Simulation summary

[DFT-PBEsol] YLuZr6Cu4 (I4mm, tetragonal): formation energy = -0.11 eV/atom